Crystal  Space group  Case  Theory  Average nearest-neighbor outward relaxation at the defect site [Å]  Largest atomic shift in the host crystal [Å]
CdZn3Se3Te  R3m  neutral Zn monovacancy, 32-atom cell  r2SCAN meta-GGA  -0.095  0.316